DFT results

Mg$_3$Sn$_2$ZnO$_6$ [P4mm, #99], at a pressure of 3 GPa
functional: HSE06+D3
computed minimum direct band gap: 2.599 eV

Cd$_3$STe$_2$ [Imm2, #44], lattice parameters set to Hg$_3$STe$_2$ values
functional: PET-OMat-S (machine-learned potential)
arithmetic mean of the Voigt and Reuss shear moduli: 14.96 GPa
E$_{Hill}$: 39.31 GPa
Poisson's ratio (Voigt–Reuss–Hill average): 0.314
longitudinal acoustic velocity (polycrystalline average): 3.262 km s⁻¹
v$_t$ (polycrystal): 1.699 km s⁻¹
Θ$_D$ (elastic): 175.8 K